Task: estimate the a mean-field microkinetic model on optB88-vdW//rev-vdW-DF2 (worse than guessing on published processes) result for thermal ALD of CuAl2 on Al-terminated θ-CuAl2(001) from [Cu(iPr-amd)]2, then Al(CH3)3 (doses: 10 Pa for 2 s then 100 Pa for 10 s, with 5 s purges, iPr-amd: N,N'-diisopropylacetamidinate) (remark: this model missed its lab check; the precursor already loosens a ligand as it lands; the model has no sink for the precursor's carbon, so any that stays limits growth; saturation is unsure, as dense layers rebuild the surface; the cycles deposit an excess of the co-reactant's metal, with solid AlN favoured; the co-reactant alone keeps depositing its own metal).
Answer: net per-cycle Al growth at 400 °C 2.9 atoms/nm² and net per-cycle Cu growth at 400 °C 0.0068 atoms/nm²

Q: What does a mean-field microkinetic model on RPBE//rev-vdW-DF2 (worse than guessing on published processes) give for thermal ALD of RhAl on Al/Rh-terminated RhAl(110) from Rh(Me-amd)(CO)2, then AlCl3, then H2 (doses: 10 Pa for 2 s then 100 Pa for 10 s then 100 Pa for 10 s, with 5 s purges, Me-amd: N,N'-dimethylacetamidinate) (remark: this model missed its lab check; growth from the precursor alone may be false; the precursor already loosens a ligand as it lands; the model has no sink for the precursor's carbon, so any that stays limits growth; unlimited, CVD-like growth from an endless supply of gas, off the film's composition, with solid C favoured)?
A: The net per-cycle Al growth at 100 °C is 0.00 atoms/nm², the net per-cycle Rh growth at 100 °C is 2.5 atoms/nm², the net per-cycle Al growth at 200 °C is 0.16 atoms/nm², the net per-cycle Rh growth at 200 °C is 590 atoms/nm², the net per-cycle Al growth at 300 °C is 1.4 atoms/nm² and the net per-cycle Rh growth at 300 °C is 9400 atoms/nm².

Q: What does a mean-field microkinetic model on RPBE//rev-vdW-DF2 (worse than guessing on published processes) give for thermal ALD of TiAl on Al-terminated γ-TiAl(110) from TiI4, then Al(N(CH3)2)3, then H2 (doses: 10 Pa for 2 s then 100 Pa for 10 s then 100 Pa for 10 s, with 5 s purges) (remark: this model missed its lab check; saturation is unsure, as dense layers rebuild the surface; no growth of TiAl, with solid TiC favoured; that may be false, as this functional puts deposition too far uphill; not yet steady)?
A: The net per-cycle Al growth at 300 °C is -0.0084 atoms/nm², the net per-cycle Ti growth at 300 °C is 0.00 atoms/nm², the net per-cycle Al growth at 400 °C is 0.00 atoms/nm² and the net per-cycle Ti growth at 400 °C is 0.00 atoms/nm².

Task: estimate the a mean-field microkinetic model on rev-vdW-DF2 (worse than guessing on published processes) result for thermal atomic layer deposition of Al₃Sc from ScI₃, followed by Al(CH₃)₃ and then H₂, on the mixed Al/Sc-terminated Al₃Sc(111) surface (doses: 10 Pa for 2 s then 100 Pa for 10 s then 100 Pa for 10 s, with 5 s purges) (remark: this model missed its lab check; saturation is unsure, as dense layers rebuild the surface; no growth of Al3Sc, with solid C favoured; that may be false, as this functional puts deposition too far uphill; growth may be false, as a reactant would probably just condense).
Answer: net per-cycle Al growth at 300 °C 0.017 atoms/nm² and net per-cycle Sc growth at 300 °C 0.0057 atoms/nm²

Q: What does a mean-field microkinetic model on rev-vdW-DF2 (worse than guessing on published processes) give for an AB-type thermal ALD process for RuAl (A = RuCl₄, B = AlH₃(N(CH₃)₃)) on RuAl(100) with Al termination (doses: 10 Pa for 2 s then 100 Pa for 10 s, with 5 s purges) (remark: this model missed its lab check; growth from the precursor alone may be false; some by-products' volatility is assumed; by-products leave only because the model's crowding weakens their binding; the cycles deposit an excess of the co-reactant's metal, off the film's composition; the amount may depend on the film's assumed reach; the co-reactant alone keeps depositing its own metal)?
A: The net per-cycle Al growth at 300 °C is 230 atoms/nm² and the net per-cycle Ru growth at 300 °C is 12 atoms/nm².